## gallium vanadate (GaVO4) (F-43m), with the lattice vectors of AlVO4
LAK results
calculated band gap: 4.2 eV

## In2ZrF6 (C2/m), ε_[100] = +2%, uniaxial
r2SCAN results
calculated band gap: 3.0 eV

## PbSnSe2 (R3m)
HSE06 results
remark: without LO-TO splitting
highest optical phonon frequency at Γ: 167 cm^-1

## LuIrSi3 (I4mm)
PBEsol results
V/N: 16 Å^3/atom